First-principles data

According to DFT (PBEsol), SrPd2SnP (I4mm, tetragonal) ((001) biaxial strain, ε = -2.4%) has a density of states within about 0.2 eV of the Fermi level of 0.502 states/eV per atom, an energy relative to the unstrained cell of 8.560 meV/atom and a mean in-plane stress, positive in tension of -2.713 GPa.

According to r2SCAN meta-GGA, Nb2RuPd3Si4 (P-4m2, tetragonal) (at a pressure of 15 GPa) has a volume of 14 Å³/atom.